Computed values

| formula | space group | case | functional | remark | DOS within ~0.4 eV of E$_{F}$ [states/eV per atom] |
|---|---|---|---|---|---|
| ZrTaSe2Te2 | P-3m1 | - | LDA (VWN) | - | 0.408 |
| Pt$_{8}$Ag | I4/mmm, No. 139 | - | vdW-DF3-opt2 | - | 1.066 |
| Sr$_{2}$Ni$_{4}$SnSb$_{3}$ | P-4m2, No. 115 | neutral tin-on-strontium antisite, simulation box of 30 atoms | r2SCAN meta-GGA | - | 0.535 |
| orthorhombic W$_{2}$C | - | phosphorus-for-carbon substitution, 12.5% P doping | optB88-vdW | - | 0.529 |
| A15 Nb3Ge | Pm-3n | Re substituting for Nb, 1 in 24 | optB88-vdW | - | 1.025 |
| V$_{3}$Cu$_{2}$ | I4/mmm, No. 139 | zinc-for-copper substitution, 1/10 substitution | DFT (PBEsol) | - | 0.753 |
| RbF$_{2}$ | I4/mmm, No. 139 | - | HSE06 hybrid DFT | doubtful: the average over energy may be far from the value at the Fermi level itself, and can even change the other way | 0.834 |
| Ca$_{2}$Ni$_{2}$GaC | Immm, No. 71 | neutral gallium-on-calcium antisite, simulation box of 24 atoms | HSE06 hybrid DFT | - | 0.301 |